| formula | system | method | remark | result |
|---|---|---|---|---|
| tin-doped tetragonal HfO₂ (P42/nmc) with 6.25% of cation sites taken by Sn and 3.12% of O sites empty without charge compensation | fully relaxed Hf₃₀Sn₂O₆₂ supercell, one special quasi-random structure | LDA | the same calculation in r2SCAN+rVV10 missed its lab check | relative energy with respect to the ferroelectric Pca2_1 phase 40.1 meV per formula unit |
| gas-phase dissociative ionization e⁻ + TiMeCl3 → TiMeCl2 + Cl⁺ + 2 e⁻ | - | B2GP-PLYP-D3(BJ)//ωB97X-D3(BJ) | not checked against measurements | thermochemical onset at 0 K 17.22 eV |
| a-InGaZnO₄ model prepared by cooling at 3 K/ps | Zn atom (with a share of the trapped electrons; neighbours O at 2.08, 2.09 and 2.12 Å; nearest metal Ga at 2.38 Å; 4.52 Å from the defect) at interstitial H (charge -1; as a hydroxyl; nearest metals Zn at 2.5 Å, Ga at 2.7 Å, Ga at 2.8 Å, Zn at 2.8 Å and In at 2.9 Å) | r2SCAN | not checked against measurements; a learned potential made the glass; metals trap two of the electrons, and in HSE06 such forms are almost never as stable as charge +1; without the cell's charged background, about 0.2 eV higher per unit of positive charge; with the core hole its sign may differ | initial-state contribution to the Zn 1s binding energy shift from the average over Zn atoms in the defect-free film 0.75 eV; change in the atom's initial-state Zn 1s binding energy on introducing the defect 0.69 eV |
| the reaction CH3N(C)CHCH(O)N(CH)CH3* → CH3N(C)CH(O)CHN(C)CH3* + H* on Co(0001) | - | RPBE//rev-vdW-DF2 | not checked against measurements | reaction energy relative to isolated adsorbed species, without coadsorbate interactions -0.62 eV |